With r2SCAN+D3(BJ)-ATM, we obtain for Rb incorporated on the Sr sublattice in strontium indium tin oxide (SrIn2SnO6) (R3) (1 in 4) (remark: doubtful: it includes the strain energy of another functional's geometry) a substitution energy of 5.66 eV. Calculations on Mo incorporated on the Ti sublattice in scandium hafnium titanium antimonide (ScHfTi2Sb2) (I4mm) (1 in 10) with SevenNet-l3i5 (machine-learned potential) yield a substitution energy of 0.63 eV.